According to r2SCAN+rVV10, La<sub>7</sub>SiBi<sub>2</sub>N<sub>2</sub> in I4/mmm, #139 has a density of states at the Fermi energy of 0.75 per eV per atom.
At the r2SCAN meta-GGA level, orthorhombic tungsten phosphide shows a W-site V<sub>zz</sub> of 13.3 ×10²¹ V/m², an asymmetry parameter of the electric field gradient at W of 0.96, a P-site V<sub>zz</sub> of -2.43 ×10²¹ V/m² and an asymmetry parameter of the electric field gradient at P of 0.78.